At the rev-vdW-DF2 level, the (110) surface of TiWRh2 [P4/mmm] (5.9 Å film) shows a work function of 4.62 eV.
At the PBEsol+U level, IrTiO4(100) surface [No. 65] (thickness t = 12.8 Å) shows a work function of 5.91 eV.
According to rev-vdW-DF2, NbPSe(100) surface [No. 71] (thickness t = 8.6 Å) has a work function of 5.04 eV.
At the r2SCAN meta-GGA level, AlCoRhTi(110) surface [No. 99] (thickness t = 6.4 Å) shows a work function of 4.72 eV.